Computed values

Task: estimate the PBEsol on HSE06 geometries result for Hf on Zr's site next to Mg on Zr's site in monoclinic ZrO2 (P21/c) (charge -1, spin 1/2, about C1 symmetry, nucleus: Zr with 7 O at 2.03 to 2.25 Å, 2.2 Å from the atom with the most spin) (remark: this charge is never the stable one).
Answer: quadrupolar coupling constant of ⁹¹Zr 12.4 MHz and net unpaired spin inside the atomic Voronoi polyhedron -0.012 electrons

Task: estimate the PBEsol on HSE06 geometries result for the vacancy-La pair (V_O–La_Hf) in ordered Hf0.5Zr0.5O2 (#7) (polar orthorhombic phase, Hf and Zr in alternate (001) planes, charge -2, spin 1/2, on the O site with 2 Hf and 1 Zr at a mean 2.11 Å, about C1 symmetry, nucleus: Zr with 7 O at 2.00 to 2.29 Å, with the most spin) (remark: not checked against measurements).
Answer: quadrupolar coupling constant of ⁹¹Zr -30.0 MHz